Formula & System & Theory & Remark & Transition level above valence band of bixbyite In2O3 (+2/+1) [eV] & Transition level above valence band of bixbyite In2O3 (+1/0) [eV] \\
\hline
O-site C complexed with added H near the boundary between amorphous Al2O3 and the (001) face of bixbyite In2O3 & in the bixbyite In2O3 region, d = 2.5 Å from interface 1 & HISS & one site in one model; a metastable level in HSE06; includes a wider rearrangement of the stack; the same calculation in HSE06 missed its lab check & 2.88 & 3.47 \\